Simulation summary

Q: What does EAM (force field) give for WPd3Au [Cm]?
A: The shear modulus (VRH average) is 34.54 GPa, the Young's modulus (Voigt–Reuss–Hill average) is 96.60 GPa, the highest Γ-point phonon frequency of the simulation cell is 170.6 cm^-1, the excess enthalpy over a mechanical mixture of I4/m WPd4 and I4/m WAu4 is -18.30 meV atom⁻¹, the Poisson's ratio from the Hill-averaged bulk and shear moduli is 0.398 and the vL (polycrystal) is 3.749 km s⁻¹.

Q: What does optB88-vdW give for SnPt4Se10 [P-3m1] (remark: doubtful: it includes the strain energy of another functional's geometry)?
A: The formation energy per atom is -0.3 eV atom⁻¹.

Q: What does DFT (r2SCAN) give for the point defect Au(Ni) (site 1 of 2) in Ni6AgIn4Bi [Imm2] (1/18 substitution)?
A: The unit cell dimension a is 5.279 Å, the unit-cell parameter b is 8.842 Å, the c is 8.970 Å, the average bond length at the dopant site (10 nearest neighbors) is 2.734 Å and the lattice volume change on a per-atom basis is 1.858 %.

Q: What does MS2 give for the (100) surface of Ba2CaB2S6 [C2/m] (5.0 Å film)?
A: The IP is 4.4 eV.

Q: What does HLE17 give for the (100) surface of SrRhNiSb2 [P4/nmm] (4.5 Å film) (remark: doubtful: the k-mesh, or the interpolation on it, may be too coarse)?
A: The electron work function is 4.4 eV.

Q: What does HSE12s give for Bi substituting for Te (next to 1 Mo and 2 Nb) in NbMo3Se6Te2 [P1] (1 in 4) (remark: doubtful: the average over energy may be far from the value at the Fermi level itself, and can even change the other way)?
A: The DOS within ~0.4 eV of EF is 0.146 states/eV per atom.

Task: estimate the hybrid DFT (HSE06) result for the (001) L-Mg2NF surface (slab thickness = 10.0 Å).
Answer: surface energy per unit area 0.9 J/m2

Task: estimate the hybrid DFT (HSE06) result for a neutral F vacancy (site 3 of 6) in NiV2F12 [P-1] (45-atom cell).
Answer: calculated gap between the highest occupied and lowest unoccupied levels 2.197 eV, total spin moment per cell 7 μ_B and largest local magnetic moment (spin contribution) 1.794 μ_B

Task: estimate the DFT-LDA result for the (11-20) surface of Ag2Cu7 [R-3] (4.6 Å film) (remark: doubtful: it includes the strain energy of another functional's geometry).
Answer: surface energy per unit area 1.7 J/m2

Task: estimate the DFT (r2SCAN) result for Ca substituting for Sr in SrZnSb2 [P4/nmm] (1 in 8).
Answer: substitution energy 0.3 eV

Task: estimate the hybrid DFT (HSE06) result for RbNa2AsCl6 [R-3].
Answer: crystallographic density Dx 2.214 g/cm3, mean NN distance 2.645 Å, unit cell dimension a 6.837 Å, c 23.29 Å and average distance from Na to its 6 nearest neighbors 2.809 Å

Q: What does hybrid DFT (HSE06) give for the (100) Rb3NiO2 surface [P4_2/mnm] (slab thickness = 6.2 Å)?
A: The largest local magnetic moment (spin contribution) is 0.927 μ_B.

Task: estimate the rVV10 result for a 2D sheet of NbW2S3Te3 [Cm] (N = 2 layers).
Answer: cleavage energy Ecl 0.5 J/m2

Q: What does DFT (r2SCAN) give for Ti6C3S2 [C2/m]?
A: The formation energy per atom is -1.2 eV atom⁻¹.

Q: What does HSE03 give for CaNiCu4 [P-6m2]?
A: The DOS within ~0.4 eV of EF is 0.293 states/eV per atom, the shear modulus (VRH average) is 43.09 GPa, the Young's modulus (Voigt–Reuss–Hill average) is 111.8 GPa, the elastic constant C11 is 137.6 GPa, the elastic constant C12 is 62.52 GPa and the elastic constant C13 is 64.60 GPa.

Q: What does DFT (r2SCAN) give for the (010) Ga2BP3 surface [Cm] (slab thickness = 5.4 Å)?
A: The surface energy per unit area is 1.0 J/m2.

Q: What does MS-B86bl give for the (11-20) LuScO2 surface [R-3m] (slab thickness = 5.2 Å) (remark: doubtful: it includes the strain energy of another functional's geometry)?
A: The surface energy per unit area is 1.1 J/m2.

Q: What does hybrid DFT (HSE06) give for the (010) surface of Y6AuSe5 [C2/m] (6.1 Å film) (remark: doubtful: it includes the strain energy of another functional's geometry)?
A: The surface energy per unit area is 0.9 J/m2.

Q: What does vdW-DF2 give for Al substituting for Zn (site 3 of 4) in Zn2SSe [Pmc21] (1 in 16)?
A: The calculated maximum gap around the Fermi energy is 1.330 eV and the calculated gap between the highest occupied and lowest unoccupied levels is 0.000 eV.

Task: estimate the DFT (r2SCAN) result for the point defect In(Mg)^0 (next to 4 In, 6 Mg and 2 Zn) in Mg5ZnIn2 [C2/m] (calculated in a cell of 32 atoms).
Answer: DOS within ~0.4 eV of EF 0.357 states/eV per atom

Q: What does DFT (r2SCAN) give for In3Sb2 [P-3m1]?
A: The atomic volume is 31 Å^3/atom.

Q: What does DFT (r2SCAN) give for the (001) Au8CuIn2 surface [Immm] (slab thickness = 11.8 Å)?
A: The surface energy per unit area is 0.9 J/m2.

Task: estimate the DFT (PBEsol) result for the point defect Mg(Te) (site 5 of 5) in In7Te10 [R32] (1/20 substitution) (remark: doubtful: a label or description may not fit the structure that was computed).
Answer: calculated maximum gap around the Fermi energy 0.444 eV and calculated gap between the highest occupied and lowest unoccupied levels 0.444 eV

Q: What does DFT (PBEsol) give for the point defect Mg(Sn)^0 (5-fold site) in Sr2Mg4Sn3Bi [P-4m2] (30-site supercell, all Δμ = 0 relative to the elemental phases)?
A: The formation energy E_f is 2.1 eV.

Task: estimate the DFT-LDA result for Al4Nb3C6 [R-3m].
Answer: DOS within ~0.4 eV of EF 0.251 states/eV per atom

Q: What does OFR2 give for the point defect Ag(Cu) in Ca3Ni4Cu4 [I-42m] (1/12 substitution)?
A: The DOS within ~0.4 eV of EF is 0.715 states/eV per atom.

Task: estimate the hybrid DFT (HSE06) result for the (110) Ba2Se3 surface [I4_1md] (slab thickness = 8.6 Å).
Answer: mean NN distance 2.843 Å, extent of the slab's atomic coordinates along the surface normal 8.738 Å and minimum interatomic distance 2.378 Å

Task: estimate the PBEsol+DMFT result for CoNiCu3Al5 [P4mm].
Answer: max. long-lived d moment (PM state) 0.315 μ_B, largest instantaneous d-electron local moment 1.322 μ_B and m*/m_band 1.363

Task: estimate the HSE12s result for the (110) surface of Ni5As2 [Ibam] (10.3 Å film) (remark: doubtful: it includes the strain energy of another functional's geometry).
Answer: surface energy per unit area 1.4 J/m2

Task: estimate the HISS result for the point defect Au(Ni) in Hf4NiSi [I422] (1/4 substitution) (remark: doubtful: the average over energy may be far from the value at the Fermi level itself, and can even change the other way).
Answer: DOS within ~0.4 eV of EF 0.734 states/eV per atom

Q: What does HSE12s give for the point defect Se(S) (site 2 of 3) in CaPS3 [P2_1/c] (1/24 substitution)?
A: The calculated maximum gap around the Fermi energy is 4.262 eV and the calculated gap between the highest occupied and lowest unoccupied levels is 4.262 eV.

Q: What does hybrid DFT (HSE06) give for Cs2KIrH6 [Fm-3m]?
A: The formation energy per atom is -0.4 eV atom⁻¹.